compound & case & method & remark & result \\
\hline
acetic acid adsorbed on Ru(0001), with a quarter layer of O in hcp hollows (2×2) & coverage 0.99 per nm², intact & r2SCAN+rVV10 & - & d$_{min}$(O_ads-Ru_surf) 2.13 Å; shortest H···O hydrogen-bond distance in O-H···O, adsorbate as donor 1.59 Å; largest change in carbon-oxygen bond length on adsorption -0.052 Å; largest change in oxygen-hydrogen bond length on adsorption 0.038 Å; largest change in carbon-hydrogen bond length on adsorption 0.008 Å \\
benzaldehyde adsorbed on bare RuO2(110) & not dissociated, surface concentration 0.85E14 cm-2 & r2SCAN+rVV10 & the slab's magnetism is unchecked; the slab's magnetism is probably much exaggerated & d$_{min}$(O_ads-Ru_surf) 2.13 Å; largest change in carbon-oxygen bond length on adsorption 0.027 Å; largest C-C bond length change, adsorbed minus free molecule -0.025 Å; largest change in carbon-hydrogen bond length on adsorption -0.013 Å \\